Crystal, Symmetry, Case, Theory, Result
Sr2ZnSnS5, Cmc21, -, r2SCAN, largest shear thickness coupling k2 2.9 %; largest clamped film e31f 0.42 C/m²; largest harvesting figure 1.2 GPa
AlMnNd₃S₇, No. 173, -, r2SCAN and HSE06, largest longitudinal e 1.60 C/m²; largest longitudinal d 41.8 pC/N; largest shear d 43.5 pC/N; size of hydrostatic d 13.2 pC/N; largest longitudinal g 180 mV m/N; largest thickness coupling k2 17.9 %
Au₃P₁₁, No. 8, -, r2SCAN, powder d 44.7 pm/V; largest d with pump and harmonic polarised alike 62.1 pm/V; Miller ratio 0.021 pm/V
YRh2Ge2, I4/mmm, -, r2SCAN, resistivity at 300 K (a) 39 μΩ cm; resistivity at 300 K (c) 16 μΩ cm
MnLi₂Br₄, No. 65, -, r2SCAN+U, mean phonon frequency (Li) 198 cm-1; mean phonon frequency (Mn) 141 cm-1; mean phonon frequency (Br) 98 cm-1
LuCu2O4, C2/c, -, r2SCAN and PBEsol+U, electronic permittivity 9.31; ionic permittivity 6.31; refractive index 3.05; birefringence 0.918; reflectance below the gap 0.256; electronic polarisability 12.9 Å³ per formula unit
CdMg₂SeS₂, No. 36, -, r2SCAN+rVV10, energy above hull 59 meV/atom; cohesive energy 3.62 eV/atom; density 3.45 g/cm³
PbF₄, No. 139, -, r2SCAN+rVV10, rms displacement along one axis at 298 K (Pb) 0.095 Å; rms displacement along one axis at 298 K (F) 0.148 Å
BeHgS₂, No. 122, holes, HSE06+SOC, highest power factor over relaxation time (300 K) 16 ×10¹⁰ W/(m K² s); highest power factor over relaxation time (600 K) 44 ×10¹⁰ W/(m K² s); highest power factor over relaxation time (900 K) 63 ×10¹⁰ W/(m K² s)
Al₂SrSi₂, No. 164, -, r2SCAN, mean on site force constant (Sr) 72 N/m; mean on site force constant (Al) 114 N/m; mean on site force constant (Si) 138 N/m
AgLaCaTe₂Se, No. 63, calculated at 300 K, r2SCAN+rVV10, lattice thermal conductivity (a) 1.3 W/(m K); lattice thermal conductivity (b) 0.70 W/(m K); lattice thermal conductivity (c) 0.72 W/(m K)
Co2SiO4, Pnma, -, r2SCAN+U, mean on site force constant (Co) 173 N/m; mean on site force constant (Si) 704 N/m; mean on site force constant (O) 278 N/m